Se diffusion along the Σ5(210)[001] STGB in fcc Ag was studied in DFT (r2SCAN) (remark: this method missed its lab check), where its migration energy of the Se–vacancy pair on Ag sites along [001] equals 0.61 eV.